{"formula": "bare RuAl(110)", "case": "surface Al atom (bonded to 6 Ru and 3 Al, and to O of the adsorbate; level with the adsorbate-free surface's top heavy atom; one of 2 alike) beside reacted SiMe3(OMe) (split into C3H9OSi (on Al and Ru) and CH3 (on Al and Ru)), coverage 1.00 per nm²", "xc": "r2SCAN+rVV10", "remark": "other products may be lower", "shortest Al–Ru bond [Å]": 2.55, "Al-Ru bond length (max) [Å]": 2.65, "minimum Al–Al bond length [Å]": 2.91, "longest Al–Al bond length [Å]": 3.01, "surface–adsorbate Al–O bond length [Å]": 1.96}